Calculated properties

monoclinic Ba₃LaCuAs₄ in Cm / r2SCAN meta-GGA / density: 5.53 g/cc / formation energy with respect to competing phases: 232 meV atom⁻¹ / atomization energy per atom: 3.88 eV per atom
monoclinic Y₃AlSb₄ in P2/m / r2SCAN+rVV10 / density: 5.55 g/cc / formation energy with respect to competing phases: 95 meV atom⁻¹ / atomization energy per atom: 4.51 eV per atom / electronic DOS g(EF): 0.11 per eV per atom
Si5O(PO4)6 in R-3 / r2SCAN meta-GGA / density: 2.79 g/cc / formation energy with respect to competing phases: -10 meV atom⁻¹ / atomization energy per atom: 5.79 eV per atom
triclinic Y₂NbS₅ in P1̄ / r2SCAN+rVV10 / density: 4.32 g/cc / formation energy with respect to competing phases: 76 meV atom⁻¹ / atomization energy per atom: 5.76 eV per atom
tetragonal Ni₈Sn in I4/mmm / r2SCAN meta-GGA / density: 9.47 g/cc / formation energy with respect to competing phases: 54 meV atom⁻¹ / atomization energy per atom: 4.50 eV per atom / electronic DOS g(EF): 1.03 per eV per atom
TiN in P63/mmc / r2SCAN meta-GGA / density: 4.62 g/cc / atomization energy per atom: 6.57 eV per atom / electronic DOS g(EF): 0.478 per eV per atom [observed: TiN (Fm-3m): cohesive energy 305 kcal/mol; TiN (face-centred cubic, Fm-3m): density 5.4 g/cm³ (298 K)]
triclinic GaZr₂MoN₅ in P1 / r2SCAN meta-GGA / density: 6.14 g/cc / formation energy with respect to competing phases: 65 meV atom⁻¹ / atomization energy per atom: 6.03 eV per atom
hexagonal Mn₅Sn in P6̄2m / r2SCAN meta-GGA / density: 6.86 g/cc / formation energy with respect to competing phases: 45 meV atom⁻¹ / atomization energy per atom: 3.23 eV per atom / electronic DOS g(EF): 0.70 per eV per atom
rhombohedral Tl₂BaTe₂O₈ in R3̄m / r2SCAN meta-GGA / density: 6.42 g/cc / formation energy with respect to competing phases: 100 meV atom⁻¹ / atomization energy per atom: 3.92 eV per atom
eta-trimanganese dinitride in I4/mmm / r2SCAN meta-GGA / density: 6.05 g/cc / atomization energy per atom: 4.44 eV per atom / electronic DOS g(EF): 0.28 per eV per atom
monoclinic MnAlZrO₅ in P2₁/c / r2SCAN+U / density: 5.20 g/cc / formation energy with respect to competing phases: 66 meV atom⁻¹
hexagonal TaSi in P6̄m2 / r2SCAN meta-GGA / density: 10.95 g/cc / formation energy with respect to competing phases: 326 meV atom⁻¹ / atomization energy per atom: 6.57 eV per atom / electronic DOS g(EF): 0.37 per eV per atom
monoclinic CsTe₃I in C2 / r2SCAN meta-GGA / density: 4.91 g/cc / formation energy with respect to competing phases: 14 meV atom⁻¹ / atomization energy per atom: 2.45 eV per atom
tetragonal WFe₅B₂ in I4/mcm / r2SCAN meta-GGA / density: 9.05 g/cc / formation energy with respect to competing phases: 405 meV atom⁻¹ / atomization energy per atom: 5.26 eV per atom / electronic DOS g(EF): 0.58 per eV per atom
hexagonal Mg₃BiAs₂P in P6₃/mmc / r2SCAN+rVV10 / density: 4.59 g/cc / formation energy with respect to competing phases: 81 meV atom⁻¹ / atomization energy per atom: 3.03 eV per atom
monoclinic Ag₄P₃ in P2₁/m / r2SCAN+rVV10 / density: 6.82 g/cc / formation energy with respect to competing phases: 55 meV atom⁻¹ / atomization energy per atom: 3.30 eV per atom / electronic DOS g(EF): 0.17 per eV per atom